* amorphous InGaZnO₄, O atom (bonded to 1 In, 1 Ga and 1 Zn; to 1 In and 2 Ga without the defect; 1.50 Å from the defect) at interstitial H (charge -1; as a hydroxyl; nearest metals Ga at 2.2 Å, Ga at 2.5 Å, Ga at 2.7 Å, Zn at 2.8 Å and In at 3.0 Å): r²SCAN (remark: such values missed their lab check; a learned potential made the glass; metals trap two of the electrons, and in HSE06 such forms are almost never as stable as charge +1; includes a lasting rearrangement of the glass) ¹⁷O C_Q 3.58 MHz, EFG asymmetry parameter η 0.49
* amorphous Ga₂O₃, O atom (bonded to 3 Ga at 1.83 to 1.85 Å), defect-free, melt-quenched sample 3: LAK on r2SCAN geometries (remark: such values missed their lab check; a learned potential made the glass) ¹⁷O C_Q 4.78 MHz
* amorphous oxide of In and Zn in the atomic ratio 1:2, O atom (bonded to 1 In and 3 Zn; 3.91 Å from the defect) at interstitial H (charge -1; as H on metal; nearest metals Zn at 1.6 Å, In at 1.9 Å, Zn at 2.7 Å, Zn at 2.8 Å and Zn at 2.8 Å): HSE06 on r2SCAN geometries (remark: such values missed their lab check; a learned potential made the glass; the structure isn't a minimum in HSE06; usually not the lowest form at this charge) ¹⁷O C_Q -1.75 MHz